formula  symmetry  case  method  remark  result
Y4GaSi3  Cm  -  r²SCAN  -  DOS within ~0.2 eV of EF 0.555 states/eV per atom
anticotunnite Li2O  -  uniaxial strain ε = +1.6% along [100]  GGA-PBEsol  -  ΔE vs. the undeformed cell 0.883 meV atom⁻¹; axial stress under uniaxial loading (tensile positive) 2.695 GPa
LiScAuAl  F-43m  -  MGGAC  -  computed lowest direct bandgap 1.211 eV
orthorhombic Zn3SSeTe  No. 44  -  LDA  -  direction-averaged hole mass mh (harmonic mean) 0.228 m0
orthorhombic Al4P2AsSb  No. 25  -  GFN1-xTB (tight binding)  -  θD^el 342.1 K
AgPS  Pnma  +2.4% biaxial strain in the (001) plane, other dimensions held  r²SCAN  without LO-TO splitting  top zone-centre optical mode 506 cm⁻¹
trigonal NaSrLaBr6  No. 143  -  r²SCAN  -  unit-cell parameter a 8.070 Å; unit-cell parameter c 4.693 Å; crystal density 4.573 g/cm3; average nearest-neighbor distance 3.080 Å
tetragonal Sr2Ca2As2S  No. 139  -  r²SCAN  -  electron band mass 0.34 m0
cubic TaAgCo4  No. 216  -  PET-OMat-S (machine-learned potential)  without LO-TO splitting  top zone-centre optical mode 346 cm⁻¹
tetragonal Cu2ZnGeTe4  No. 121  -  r2SCAN+SOC  doubtful: it includes the strain energy of another functional's geometry  formation energy per atom -0.2 eV per atom
trigonal HfRuI6  No. 162  under biaxial strain of -0.75% in the (0001) plane  rVV10  -  V/N 35 Å^3/atom
monoclinic OsInO4  No. 14  -  MACE-MPA-0 (machine-learned potential)  -  formation energy per atom -1.4 eV per atom
orthorhombic CaHN  No. 62  -  r²SCAN  -  direction-averaged hole mass mh (harmonic mean) 0.669 m0
orthorhombic CoSi  No. 62  -  r²SCAN  -  V/N 11 Å^3/atom
orthorhombic BaMg2AuAg  No. 42  -  r²SCAN  -  DOS within ~0.4 eV of EF 0.504 states/eV per atom
Zn3Ga  R-3m  -  GAM  doubtful: it relaxed to a cell whose proportions differ from the given one's by over 8%  V/N 16 Å^3/atom
trigonal Sc2HfRh2  No. 164  -  LDA  -  V/N 19 Å^3/atom
tetragonal AgHg2BSe4  No. 82  under biaxial strain of +1.6% in the (001) plane  MACE-MPA-0 (machine-learned potential)  -  ΔE vs. the undeformed cell 1.555 meV atom⁻¹; average of the two in-plane principal stresses (tension taken as positive) 0.605 GPa
rhombohedral CuAlF6  No. 148  -  HSE  doubtful  direction-averaged hole mass mh (harmonic mean) 7.772 m0
CaAu2F8  C2/m  -  rVV10  doubtful  direction-averaged hole mass mh (harmonic mean) 4.431 m0
rhombohedral K2TlAsBr6  No. 146  -  SevenNet-l3i5 (machine-learned potential)  -  K0 10 GPa
tetragonal LiCd2GaTe4  No. 121  -  r2SCAN+D3(BJ)  -  V/N 32 Å^3/atom
orthorhombic ordered Si0.5Sn0.5  No. 51  at p = 8 GPa  r2SCAN0  -  computed lowest direct bandgap 0.994 eV
orthorhombic W3Rh5  No. 38  -  r²SCAN  -  room-temperature resistivity 30 uOhm cm